Computed values

When a free-standing (111) film of 5 cation layers cut from monoclinic (P21/c) Hf0.5Zr0.5O2 (Hf and Zr in alternate planes, at +1.5% biaxial strain, bare) is calculated with r²SCAN+rVV10 (remark: not checked against measurements), the ⟨dM–O⟩ for surface μ_2-O is 2.00 Å, the average Bader charge on surface O atoms bonded to 2 cations is -1.26 e, the ⟨dM–O⟩ for surface μ_3-O is 2.16 Å, the average Bader charge on surface O atoms bonded to 3 cations is -1.33 e, the ⟨dM–O⟩ for surface μ_4-O is 2.22 Å and the average Bader charge on surface O atoms bonded to 4 cations is -1.35 e.
We ran r²SCAN+rVV10 on a slab model of the orthorhombic Pca21 ZrO₂ (111) surface (free-standing, 5 cation layers) (polar axis c, with 1 × (O replaced by N on the positive face and O replaced by F on the negative face) per 46 Å² cell) (remark: not checked against measurements) and found that its avg. O bond length (O CN = 2, positive polar face) is 2.05 Å, its average Bader charge of O_2c on the P+ surface is -1.31 e, its avg. O bond length (O CN = 3, positive polar face) is 2.16 Å, its average Bader charge of O_3c on the P+ surface is -1.35 e, its avg. O bond length (O CN = 4, positive polar face) is 2.18 Å and its average Bader charge of O_4c on the P+ surface is -1.36 e.
We ran r²SCAN+rVV10 on a free-standing (111) film of 5 cation layers cut from rhombohedral (R3) HfO2 (indexed on a 5.1 × 5.1 × 5.1 Å cell, 1×2 cell, with 1 × (O²⁻ added on the positive face and O²⁻ taken off on the negative face) per 88 Å² cell, faces named by its polarization as cut) (remark: not checked against measurements; the film left that phase as it relaxed, and what it became depends on the search) and found that its average bond length d_avg of O coordinated to 2 metal atoms at the surface with negative polarization charge is 2.00 Å, its Bader charge averaged over O atoms bound to 2 cations on the face with negative polarization charge is -1.27 e, its average bond length d_avg of O coordinated to 3 metal atoms at the surface with negative polarization charge is 2.14 Å, its Bader charge averaged over O atoms bound to 3 cations on the face with negative polarization charge is -1.33 e, its average bond length d_avg of O coordinated to 4 metal atoms at the surface with negative polarization charge is 2.17 Å and its Bader charge averaged over O atoms bound to 4 cations on the face with negative polarization charge is -1.34 e.
When a self-standing TiO₂(001) film of 5 cationic layers derived from the bulk brookite structure (indexed on a 9.2 × 5.4 × 5.1 Å cell, bare) is calculated with r²SCAN+rVV10 (remark: not checked against measurements), the ⟨dM–O⟩ for surface μ_2-O is 1.83 Å and the average Bader charge on surface O atoms bonded to 2 cations is -1.13 e.